Calculated properties

Cs₂NaFe(CN)₆ in P2₁/c by hybrid DFT (HSE06) → calculated bandgap 3.08 eV
Ba₂Cd(HPO₄)₂(H₂PO₄)₂ in P2₁/c by hybrid DFT (HSE06) → calculated bandgap 6.59 eV
Rb₂SbB₃O₈ in P2₁/c by hybrid DFT (HSE06) → calculated bandgap 5.67 eV
RbTaF₆ in R3̄ by hybrid DFT (HSE06) → calculated bandgap 8.64 eV
Sr₃LaMn₂Ti₂O₁₂ in P1 by hybrid DFT (HSE06) → calculated bandgap 2.18 eV
Li2BaBr4 in I-42d by r²SCAN+rVV10 → calculated bandgap 5.18 eV
Cs2Li2VTe4 in C222 by hybrid DFT (HSE06) → calculated bandgap 0.89 eV
Rb₅PTe in P4/mmm by hybrid DFT (HSE06) → calculated bandgap 0.71 eV
Na5WO6 in C2/m by hybrid DFT (HSE06) → calculated bandgap 0.36 eV
La₂NiZn₃Ga₄ in P4̄m2 by DFT (r2SCAN) → calculated bandgap 0.00 eV
Sr4AuSb2 in R-3m by r²SCAN+rVV10 → calculated bandgap 0.00 eV
MnCu₅ in C2/m by DFT (r2SCAN) → calculated bandgap 0.00 eV
SrNi₂V₂O₈·2H₂O in C2/m by hybrid DFT (HSE06) → calculated bandgap 4.26 eV
C₆H₈Cl₂F₃N₃ in Cmcm by hybrid DFT (HSE06) → calculated bandgap 3.61 eV
Rb₃Bi₂Cl₉ in P321 by r²SCAN+rVV10 → calculated bandgap 3.48 eV
AgCd₂InS₄ in Cm by hybrid DFT (HSE06) → calculated bandgap 1.26 eV
BaZn₂(PO₄)₂ in R3̄ by hybrid DFT (HSE06) → calculated bandgap 6.13 eV
TaMnCoGa in F-43m by hybrid DFT (HSE06) → calculated bandgap 1.13 eV
Ge3F8 in P21/c by hybrid DFT (HSE06) → calculated bandgap 5.87 eV
Gd(OH)₂Cl in Pnma by hybrid DFT (HSE06) → calculated bandgap 6.12 eV
Sr6Bi2ON in Fm-3m by r²SCAN+rVV10 → calculated bandgap 0.00 eV
monoclinic BaCO₃ by DFT (r2SCAN) → calculated bandgap 5.01 eV
Sr₂OIF in Cmme by hybrid DFT (HSE06) → calculated bandgap 4.26 eV
RbNa₂MnBr₆ in P1 by hybrid DFT (HSE06) → calculated bandgap 1.05 eV